Calculated properties

HSE06 run on RbSbS2 (P-1), Te substituting for S (site 1 of 4), 1 in 16 finished: cell length a = 6.726 angstrom, lattice parameter b = 6.628 angstrom, lattice parameter c = 12.33 angstrom, mean nearest-neighbor distance d_NN of the dopant site = 2.776 angstrom, change in cell volume per atom = 2.220 %
optPBE-vdW run on RuCoNi2 (R-3m), (10-10) surface, 5.1 Å film finished: magnetization M = 0.73 μ_B/atom
B1WC run on KCNSe (P21/c, No. 14), K-site Cs, 1/8 substitution finished: calculated largest spacing between adjacent energy levels near the Fermi level = 4.798 eV, calculated E_LUMO − E_HOMO = 4.798 eV
LDA run on La8Al2Ge (C2/m, No. 12) (remark: doubtful: it includes the strain energy of another functional's geometry) finished: formation enthalpy = -0.25 eV/atom
r2SCAN run on MgRh2Si(110) surface (Fm-3m, No. 225), 4.2 Å thin film finished: surface energy γ = 1.47 J/m2
BEEF-vdW run on Y4Ni2AlGa (P4/mmm) (remark: doubtful: it includes the strain energy of another functional's geometry) finished: ΔE_mix vs. P4/mmm Y2NiGa and P4/mmm Y2NiAl = 4.604 meV/atom
r2SCAN+rVV10 run on Sr3MnN3 (Cmcm) finished: max. atomic spin moment m_s = 1.671 μ_B
HSE06 run on Ga3Al3P5As (P2, No. 3), neutral P antisite on the Al site (next to 1 As and 3 P), 24-atom cell, chemical potentials of the pure elements (remark: doubtful: it includes the strain energy of another functional's geometry) finished: defect formation enthalpy ΔH_f = 3.62 eV
PBEsol run on Ge4S2SeTe(11-20) surface (R3m, No. 160), 5.9 Å thin film finished: surface energy γ = 0.41 J/m2
SCAN run on AlGeP (P3m1, No. 156) finished: electron band mass = 0.35 mₑ
vdW-DF2 run on Zn5S4Se(100) surface (I-4m2, No. 119), 7.7 Å thin film (remark: doubtful: it includes the strain energy of another functional's geometry) finished: surface energy γ = 0.45 J/m2
PET-OMat-S (machine-learned potential) run on TiNbCSn (P-6m2), neutral Sn vacancy (next to 6 Sn and 6 Ti), 32-atom cell, from the pure elements finished: defect formation enthalpy ΔH_f = 1.74 eV
BEEF-vdW run on beta-HCoO2(10-10) surface, 8.2 Å thin film (remark: doubtful: it includes the strain energy of another functional's geometry) finished: surface energy γ = 2.13 J/m2
HSE06 run on TiAg2Cu3Al4 (Cm, No. 8) finished: average DOS within approximately ±0.4 eV of the Fermi level = 0.364 states/eV per atom
HSE06 run on CaPtGe (P31m), neutral Pt vacancy (next to 3 Ca and 6 Ge), 27-atom cell, from the pure elements (remark: doubtful: it includes the strain energy of another functional's geometry) finished: defect formation enthalpy ΔH_f = 2.77 eV
r2SCAN run on AuSnSb (F-43m), neutral Cu interstitial, 24-atom cell, from the pure elements finished: defect formation enthalpy ΔH_f = 1.02 eV
MS0 run on vanadium(IV) selenide (P-6m2, No. 187), Se-site S (site 1 of 4), 1/24 substitution finished: average DOS within approximately ±0.4 eV of the Fermi level = 0.162 states/eV per atom, spin polarization near E_F = 53.06 %, net spin magnetization integrated over the cell = 12 μ_B, max. atomic spin moment m_s = 1.190 μ_B
vdW-DF-cx run on HfZrN2O (I4mm, No. 107) finished: calculated largest spacing between adjacent energy levels near the Fermi level = 1.663 eV, calculated E_LUMO − E_HOMO = 1.663 eV
mBEEF run on t-lanthanum orthovanadate, La-site Sr, 1/6 substitution (remark: doubtful: it includes the strain energy of another functional's geometry) finished: substitution energy = 4.56 eV
HSE06 run on Y2BiCu3O6 (C2/m, No. 12) finished: mean separation ⟨d⟩ between yttrium and its 6 closest neighbors = 2.281 angstrom, mean separation ⟨d⟩ between bismuth and its 6 closest neighbors = 2.384 angstrom
r2SCAN run on WMo2O8, neutral vacant Mo site in a sheet, 33-atom supercell (remark: doubtful: a missing or small moment may come from starting with too little spin, or none) finished: average DOS within approximately ±0.4 eV of the Fermi level = 0.447 states/eV per atom
r2SCAN run on Ru3CuAl8 (C2/m) finished: average DOS within approximately ±0.4 eV of the Fermi level = 0.230 states/eV per atom
PBEsol run on Co4Cu (I4/m, No. 87) finished: average DOS within approximately ±0.2 eV of the Fermi level = 0.911 states/eV per atom, spin polarization near E_F = -63.66 %, G_H = 103.0 GPa, modulus of elasticity (Hill average) = 268.0 GPa, elastic tensor component C11 = 339.6 GPa, elastic tensor component C12 = 150.2 GPa
EAM (force field) run on Ti2AgCu3(11-20) surface (P3m1, No. 156), 6.7 Å thin film finished: surface energy γ = 1.54 J/m2